DFT results

Ni19Lu5B6 in P6/mmm
functional: DFT-r2SCAN
lightness in the CIE L*a*b* color space: 83
redness (a*): -2
b* (CIELAB color): 3
chroma (C*ab): 3

Ni6In2AlSn3 in Pmm2
functional: DFT-r2SCAN
lightness in the CIE L*a*b* color space: 76
redness (a*): 7
b* (CIELAB color): 13
chroma (C*ab): 15

Ag2CaSb2 in Cmcm
functional: DFT-r2SCAN
lightness in the CIE L*a*b* color space: 73
redness (a*): 6
b* (CIELAB color): 9
chroma (C*ab): 11

W2Mo in C2/m
functional: DFT-r2SCAN
lightness in the CIE L*a*b* color space: 80
redness (a*): 0.00
b* (CIELAB color): 2
chroma (C*ab): 2

Sc3MgY3Se8 in R-3m
functional: DFT-r2SCAN
lightness in the CIE L*a*b* color space: 34
redness (a*): 17
b* (CIELAB color): -18
chroma (C*ab): 25

MgLa7 in Fm-3m
functional: DFT-r2SCAN
lightness in the CIE L*a*b* color space: 89
redness (a*): -2
b* (CIELAB color): 1
chroma (C*ab): 2

Zn3Ag6Sr2 in R-3c
functional: DFT-r2SCAN
lightness in the CIE L*a*b* color space: 88
redness (a*): -1
b* (CIELAB color): 1
chroma (C*ab): 1

ZrMnC in P-62m
functional: DFT-r2SCAN
lightness in the CIE L*a*b* color space: 79
redness (a*): -2
b* (CIELAB color): 8
chroma (C*ab): 8